Crystal  Space group  Functional  Result
Cu3Au-type TiPt3  -  r2SCAN meta-GGA  elastic constant (C11) 373 GPa; elastic constant (C12) 202 GPa; elastic constant (C44) 147 GPa
Sr2Pd3AsP2  No. 71  r2SCAN meta-GGA  elastic constant (C44) 42.9 GPa; elastic constant (C55) 51.8 GPa; elastic constant (C66) 40.0 GPa
SrLa8Ir5  No. 12  r2SCAN meta-GGA  elastic constant (C11) 58.7 GPa; elastic constant (C12) 31.1 GPa; elastic constant (C13) 28.1 GPa; elastic constant (C22) 74.9 GPa; elastic constant (C23) 29.1 GPa; elastic constant (C33) 52.8 GPa
Cu6Sn5  No. 15  r2SCAN meta-GGA  elastic constant (C44) 37.2 GPa; elastic constant (C55) 44.8 GPa; elastic constant (C66) 41.4 GPa; elastic constant (C15) -8.4 GPa; elastic constant (C25) 6.0 GPa; elastic constant (C35) 2.1 GPa
ZrRh5  No. 65  r2SCAN meta-GGA  elastic constant (C11) 360 GPa; elastic constant (C12) 186 GPa; elastic constant (C13) 186 GPa; elastic constant (C22) 351 GPa; elastic constant (C23) 177 GPa; elastic constant (C33) 360 GPa
La3Zn4Ge2  C2/m  r2SCAN meta-GGA  elastic constant (C11) 117 GPa; elastic constant (C12) 47.8 GPa; elastic constant (C13) 26.8 GPa; elastic constant (C22) 129 GPa; elastic constant (C23) 52.2 GPa; elastic constant (C33) 134 GPa
ZnMnSnO4  No. 74  r²SCAN+U  elastic constant (C44) 85.8 GPa; elastic constant (C55) 67.9 GPa; elastic constant (C66) 45.5 GPa
Sr2YAlCr2O7  Ima2  r²SCAN+U  elastic constant (C44) 95.9 GPa; elastic constant (C55) 53.9 GPa; elastic constant (C66) 55.5 GPa